With r2SCAN on HSE06 geometries, we obtain for Mg on Al's site next to Mg on Al's site in wurtzite AlN in P63mc (charge -1, spin 1/2, about Cs symmetry, nucleus: N with 3 Al at 1.85 to 1.87 Å and 1 Mg at 2.06 Å, 3.12 Å from the atom with the most spin) a CQ(¹⁴N) of 0.49 MHz and an integrated spin magnetization in the atom's Voronoi volume of 0.096 electrons.

Calculations on (V_As + Cl) near the interface of cation-terminated In0.5Ga0.5As(001) with overlying Al2O3 (2.0 Å into the In0.5Ga0.5As from interface 1, its upper cation-terminated (001) face against Al2O3) with HSE06 hybrid DFT (remark: one site in one model; includes a wider rearrangement of the stack; not checked against measurements) yield a passivation energy referenced to molecular Cl2 (negative = exothermic, EF at mid-gap of In0.5Ga0.5As) of -2.00 eV and a HCl-based passivation reaction energy with 1/2 H2 by-product (negative if exothermic), Fermi energy at mid-gap of In0.5Ga0.5As of -1.02 eV.

Calculations on a ferroelectric o-phase (Pca21) Hf0.5Zr0.5O2 (001) layer between two grounded O-terminated RuO2 (100) contacts (8 cation planes thick, ordered alloy, rutile RuO2 strained to fit the film, abrupt single-domain model, polarization counted from cubic fluorite, with 1/2 N added for each outermost cation at its top interface) with PBEsol on r2SCAN+rVV10 geometries (remark: not checked against measurements; sensitive to spin; such voltages were far off in lab checks, mostly with the wrong sign) yield a built-in potential at zero displacement field (top minus bottom electron barrier) of 0.60 V.

With RPBE//rev-vdW-DF2, we obtain for the WOCl2–O bond-breaking step WO2Cl2* → WOCl2* + O* on Si-terminated t-WSi2(112) with 4.0 N(CH3)2 nm⁻² preadsorbed (A = 1.24 nm²) (remark: the surface itself rearranges; the layer rearranges into a higher form than its reference, and a lower one may exist; the reactant is unbound in this method, so this means little) a forward activation barrier from the adsorbed reactant of 0.85 eV.

Calculations on a surface Co atom (bonded to 9 Co, and to C of the adsorbate; 0.1 Å above the adsorbate-free surface's top heavy atom; one of 3 alike) beside the adsorbed product of the step NMe2* → NMe* + CH3* (earlier: NMe2 is adsorbed alone) on bare Co(0001) (coverage 1.19 per nm²) with PBEsol ΔSCF on r2SCAN+rVV10 geometries (remark: its lab check passed, but had no case like this; its calibration, in a metal, may not carry over; the product may have lower forms; about the mean of a spin-split line) yield a BE(Co 2p3/2) relative to the Fermi edge with single-line experimental calibration of 778.21 eV.

Calculations on Ti-doped m-Hf0.25Zr0.75O2 (P21/c), 6.25 cat% Ti (zero stress, one Zr23Hf7Ti2O64 special quasirandom structure (SQS)) with r2SCAN+rVV10 (remark: not checked against measurements) yield a shortest pseudocubic lattice parameter of 5.101 Å, an intermediate-length cell edge in the pseudocubic setting of 5.200 Å and a maximum pseudocubic lattice parameter of 5.274 Å.

With r2SCAN with semicore states, we obtain for an O atom (bonded to 3 Ga at 1.82 to 1.99 Å) in amorphous ternary oxide containing indium and gallium in a mole ratio of 1 to 5 (quenched structure 8, no defects) (remark: such values missed their lab check; a learned potential made the glass) a C_Q(¹⁷O) of 5.00 MHz.

With r2SCAN ΔSCF on r2SCAN+rVV10 geometries, we obtain for a C atom (bonded to 3 H and Al) of intact adsorbed AlMe2(OiPr) on clean NiSi(010) slab (Miller indices referred to the Pnma cell with b shortest) (θ = 0.44 nm⁻²) (remark: not checked against measurements; the thin slab distorts; the surface is metastable, as it has a lower form; at best metastable, as a reacted form is lower) a core-level C 1s binding-energy shift (relative to C bonded to 3 H and Al in gaseous AlMe2(OiPr), 1.95 Å from its heavy neighbour, after adding the adsorbate-free surface's work function) of -1.47 eV, an initial-state part of the C 1s shift (relative to C bonded to 3 H and Al in gaseous AlMe2(OiPr), 1.95 Å from its heavy neighbour, after adding the adsorbate-free surface's work function) of 0.39 eV and a final-state (screening) part of the C 1s shift (relative to C bonded to 3 H and Al in gaseous AlMe2(OiPr), 1.95 Å from its heavy neighbour, after adding the adsorbate-free surface's work function) of -1.86 eV.

With HSE06-D3//r2SCAN+rVV10, we obtain for SiMe4 adsorbed on Si(100)-(2×1), with one NH2 and one H on each dimer, and every NH2 on the same side of the row (coverage 0.85 per nm², intact) (remark: not checked against measurements) an energy of adsorption, negative when adsorption is favorable of -0.44 eV.

With r2SCAN meta-GGA, we obtain for a Ga atom (bonded to 5 O; 3.66 Å from the defect) at an O vacancy (charge 0; the missing O was bonded to 3 Ga; nearest metals Ga at 1.4 Å, Ga at 1.7 Å, Ga at 2.3 Å, Ga at 3.0 Å and Ga at 3.6 Å) in Ga2O3 in the amorphous phase (remark: not checked against measurements; a learned potential made the glass; with the core hole its sign may differ) an initial-state Ga 1s binding energy relative to the average for gallium in the defect-free film of -0.17 eV and a defect-induced initial-state shift in the Ga 1s binding energy of the same atom of -0.07 eV.

With r2SCAN meta-GGA, we obtain for Nb on Hf's site in Hf in P63/mmc a local magnetic moment on Nb of 0 μB, a relaxation volume of -4.1 Å^3 and a minimum Nb-Hf distance of 3.10 Å.

With LAK on r2SCAN geometries, we obtain for an H atom (neighbours Ga at 1.55 Å (which has 3 O); nearest O at 2.48 and 2.65 Å) at an O vacancy holding two H (charge 0; as two H on metals; the missing O was bonded to 2 Ga; nearest metals Ga at 1.7 Å, Ga at 1.9 Å, Ga at 2.6 Å, In at 3.4 Å and In at 3.5 Å) in amorphous ternary oxide containing indium and gallium in a mole ratio of 1 to 2 (remark: such values missed their lab check, which had only other elements; a learned potential made the glass; includes a lasting rearrangement of the glass) a ²H QCC (C_Q) of 0.085 MHz and a ηQ of 0.10.

With HSE06 hybrid DFT, we obtain for a chromium atom occupying a zirconium lattice site in monoclinic ZrO2 (charge 0, spin 1, about C1 symmetry, nucleus: O with 1 Cr at 2.02 Å and 3 Zr at 2.19 to 2.30 Å, 2.02 Å from the atom with the most spin) an oxygen-17 hyperfine interaction tensor eigenvalue closest to zero of 1.42 MHz, an intermediate-magnitude principal value of the ¹⁷O hyperfine tensor of -2.67 MHz, a ¹⁷O HFC principal value Aii (greatest in magnitude) of 6.74 MHz and a core-polarisation term of the isotropic ¹⁷O HFCC of -1.64 MHz.

Calculations on the gas-phase ligand exchange In(CH3)3 + Si(CH3)3(N(CH3)2) → In(N(CH3)2)(CH3)2 + Si(CH3)4 with r2SCAN-D4//ωB97X-D3(BJ) (remark: not checked against measurements) yield a H(products) − H(reactants) at 298 K of 5.7 kJ mol⁻¹.

Calculations on B diffusion along the coincidence interface of Cu(111) with N-terminated TiN(111) (matched at 4:3 surface cells, rotated by 30°, TiN strained by -2.4% and -2.4%) with r2SCAN meta-GGA (remark: this method missed its lab check; an idealized interface) yield an Arrhenius activation energy for diffusion along [-101], including any point-defect formation term of 1.00 eV, an Arrhenius activation energy for diffusion along [1-21], including any point-defect formation term of 1.00 eV, an activation energy difference relative to bulk diffusion, along the easiest direction of 0.04 eV and a difference between grain-boundary and bulk activation energies plus segregation energy (lowest-barrier direction) of -1.14 eV.

With r2SCAN+rVV10, we obtain for the reaction O-SiH(OH)2* + H2O → O-Si(OH)3* + H2 (co-reactant's ligand exchange; following O-H* + SiH(NMe2)3 → O-SiH(NMe2)2* + HNMe2 and then O-SiH(NMe2)2* + H2O → O-SiH(NMe2)(OH)* + HNMe2 and then O-SiH(NMe2)(OH)* + H2O → O-SiH(OH)2* + HNMe2; the grafted Si is bonded to one O of the surface) on α-cristobalite SiO2(101) surface with 4.9 single silanol groups/nm² (simulation cell of area 1.63 nm²) (remark: charges from the smooth valence density) a Bader partial charge q of the Si reaction center in the transition state of 3.19 e.

With PBEsol on HSE06 geometries, we obtain for an yttrium atom occupying a zirconium lattice site next to a carbon atom occupying an oxygen lattice site in ordered Hf0.5Zr0.5O2 in Pc (polar orthorhombic phase, Hf and Zr in alternate (001) planes, charge 0, spin 1/2, on the O site with 2 Hf and 1 Zr at a mean 2.11 Å, about C1 symmetry, nucleus: O with 1 C at 1.42 Å, 2 Hf at 2.10 to 2.88 Å and 1 Zr at 2.19 Å, 1.42 Å from the atom with the most spin) (remark: this charge is never the stable one) an isotropic ¹⁷O HFCC of -6.22 MHz, an electron–nuclear dipolar coupling constant T for ¹⁷O (A∥ = A_iso + 2T) of -23.4 MHz, an electric quadrupole interaction constant eQV_zz/h of O-17 of -6.31 MHz and an integrated spin magnetization in the atom's Voronoi volume of 0.144 electrons.

With rev-vdW-DF2, we obtain for an ordered monolayer of the amine C4H11N (R-NH2 → RNH2*, R = butyl) on clean ZrN(100) (2-molecule cell, 3.82 molecules/nm²) (remark: this kind of calculation missed its lab check) a monolayer height, measured from the uncoated surface's highest atom to the molecules' highest atom with H omitted of 5.3 Å.

Calculations on an ordered monolayer of the sulfonic acid C18H38O3S (R-SO3H → RSO3* + ½ H2, R = octadecyl) on Pt(111) (clean surface) (2-molecule cell, 4.28 molecules/nm²) with rev-vdW-DF2 (remark: this kind of calculation missed its lab check; such changes were mostly too negative; includes a rearrangement of the surface) yield a ΔWF upon coating of -1.49 eV.

Calculations on an O atom (bonded to 2 Si at 1.62 Å with an angle of 129°; 5.3 Å from the defect's centre; 6.3 Å into the amorphous SiO2 from the interface) at an O vacancy (charge 0; 2.7 Å into the amorphous SiO2 from the interface) in a stack of a-SiO2/1L-MoS2 heterostructure with PBEsol ΔSCF on HSE06+D3(BJ) geometries (remark: atoms' shifts narrowly missed their lab check; one small model of the interface) yield an O 1s binding energy shift relative to the average inside the defect-free amorphous SiO2 of -0.16 eV, an O 1s initial-state shift with respect to the average binding energy in the interior of the amorphous SiO2 without the defect of -0.15 eV and a final-state shift ΔEFS(O 1s) vs. the mean line inside a-SiO2 without the defect of -0.01 eV.

Calculations on the band of the bend of OH bonded to two Al and Hf (the lower in wavenumber of 2 such; 2 modes per cell) at the reacting site before the step O-H* + O-HfCl3* → (O)2HfCl2* + HCl (earlier: HfCl4 binds at O-H and loses Cl as HCl) on hydroxylated α-Al2O3(0001) with a bridging OH density of 15.3 nm⁻² (simulation cell of 1.4 nm²) with r2SCAN+rVV10 yield a portion of the band attributable to the stated motion of 76 %.

With r2SCAN+rVV10//rev-vdW-DF2, we obtain for Ni(PF3)4 adsorbed on Al-terminated Ni2Al3(10-11) (remark: the same calculation in rev-vdW-DF2 missed its lab check) an Ead (negative = bound) of -0.57 eV and a formation energy taking Ni(s), HF(g), PH3(g) and H2(g) as the reference states of -8.80 eV.

With LAK ΔSCF on r2SCAN geometries, we obtain for a Zn atom (with a share of the trapped electrons; neighbours O at 1.96 and 2.02 Å; H at 1.84 Å; nearest metal Ga at 2.46 Å; 1.58 Å from the defect) at an O vacancy holding one H (charge -1; as H on metal; the missing O was bonded to 1 In, 2 Ga and 1 Zn; nearest metals Zn at 1.6 Å, Ga at 2.0 Å, Ga at 2.1 Å, In at 2.5 Å and Ga at 2.9 Å) in amorphous indium gallium zinc oxide with an atomic ratio of In:Ga:Zn = 2:3:1 (remark: not checked against measurements; a learned potential made the glass; it may ionize in a larger cell; metals trap two of the electrons, and in HSE06 such forms are almost never as stable as charge +1; without the cell's charged background, about 0.2 eV higher per unit of positive charge) a Zn 2p binding energy relative to the average for zinc in the defect-free film of 0.19 eV.

Calculations on ZrO2:Tb (Pca2₁, 6.25% cation-site substitution, 1.56% of O sites vacant for charge balance) (fully relaxed at zero stress, one Zr30Tb2O63 special quasirandom structure, uniform switching path that exchanges the polar and spacer layers) with DFT (PBEsol) (remark: the same calculation in r2SCAN+rVV10 missed its lab check; real films switch at far lower fields) yield an intrinsic switching field from the maximum slope of the energy path, forward of 5.1 MV/cm and a homogeneous-switching coercive field from the path's steepest slope, backward of 5.0 MV/cm.